compound & case & functional & remark & reaction energy of the ligand's uptake [eV] \\
\hline
(11$\bar{2}$0) facet of α-AlF$_{3}$ & reaction Al* + F* + C2H6(g) → Al(C2H5)* + HF(g) at a top Al atom (originally bonded to 5 F), 1.39 nm² cell & rev-vdW-DF2//r²SCAN+rVV10 & not checked against measurements & 1.77 \\